Simulation summary

crystal; case; method; remark; adsorption energy before reaction (negative if bound) [eV]; E(product) − E(separated reactants) [eV]
otherwise hydrogen-terminated Si(001) 2x1 surface; reaction H2O(g) → OH* + H* (dissociative adsorption) at the two atoms of one dimer (bare Ge and bare Ge), surface cell area 2.36 nm²; ωB97M-V//r2SCAN+rVV10 with a CCSD(T) cluster correction; not checked against measurements; -0.56; -1.49